Computed values

orthorhombic Zn2PN3 (Cmc21, No. 36), (010)-oriented surface, N termination above Zn2P, from the bulk band edges by DFT-r2SCAN -> electron affinity 2.56 eV
triclinic C15H16AgN3O3S (P-1, No. 2), (010)-oriented surface, H (out of 3 H) termination above H, a half layer of C, C, 2 H, H, C, 2 H (out of 3 H) and C, from the bulk band edges by r2SCAN+rVV10 -> electron affinity 1.53 eV
Cu2MgSiS4 (I-42m), (001) surface, ending in half a plane of Cu over 2 S, from the bulk band edges by DFT-r2SCAN -> electron affinity 2.86 eV
BaNb2V2O11 (R-3m), (01-12) surface, ending in half a plane of O over O, from the bulk band edges by DFT-HSE06 -> electron affinity 6.28 eV
cubic Ca3PI3 (I4132, No. 214), (310)-oriented surface, a half layer of Ca2P2I2 termination above Ca, from the bulk band edges by DFT-HSE06 -> electron affinity 2.42 eV
Mg2Nb2O7 (C2/m), (110) surface, ending in O over O and Mg, from the bulk band edges by DFT-HSE06 -> electron affinity 3.78 eV
monoclinic AsSe2 (C2/m, No. 12), (001)-oriented surface, Se termination above Se and As, from the bulk band edges by r2SCAN+rVV10 -> electron affinity 4.44 eV
tetragonal barium phosphide (I-42d, No. 122), (110)-oriented surface, a half layer of P termination above Ba, from the bulk band edges by r2SCAN+rVV10 -> electron affinity 2.72 eV